DFT results

*CH$_3$NCH$_2$ → *CH$_3$NCH + *H over Mo(321) | RPBE//rev-vdW-DF2 | activation barrier from the adsorbed reactant 0.46 eV | energy of the transition state relative to the gas-phase reactant -1.25 eV
the reaction C2H5* → C2H4* + H* on Ru(10-15) | optB88-vdW//rev-vdW-DF2 (remark: the same calculation in rev-vdW-DF2 missed its lab check) | activation barrier from the adsorbed reactant 0.12 eV